Simulation summary

HgCu2Sc3 [P4/mmm] was studied in HSE06, where its bulk modulus K equals 88 GPa.
Within HSE06+D3, butter of arsenic [R-3] (external pressure of 4 GPa) is found to have a unit cell dimension a of 6.091 Å, a c-axis lattice parameter of 17.96 Å, a mass per unit volume of 3.129 g/cm³, an avg. NN distance rNN of 2.197 Å, a shortest Cl–neighbor distance in the first coordination shell of 2.197 Å and a longest center-to-vertex distance in the Cl coordination polyhedron of 2.197 Å.
Within PBEsol, Mg3STe2 [Imm2] is found to have a cell volume per atom of 29.3 Å³ per atom.
YPo [P63/mmc] was studied in r2SCAN, where its density of states N(E) averaged over approximately EF ± 0.2 eV equals 0.648 states/eV per atom.
Within GW (G0W0@PBEsol), LaMg2Ba [Fm-3m] is found to have a density of states N(E) averaged over approximately EF ± 0.2 eV of 0.949 states/eV per atom and a Fermi velocity averaged over the Fermi surface of 3.621 10⁵ m/s.
lanthanum pentanickel [P6/mmm] (with the lattice vectors of PuNi5) was studied in r2SCAN+SOC, where its net magnetic moment μ equals 0.26 μ_B/atom.
Within GAM, Pd4TiHf2P4 [Pm] (-1.5% [001] uniaxial strain) is found to have a strain energy per atom of 2.987 meV/atom and a tension-positive uniaxial stress of -3.861 GPa.
Within PBE0, AlAu2BSe4 [I-4] is found to have a cell volume per atom of 21.4 Å³ per atom.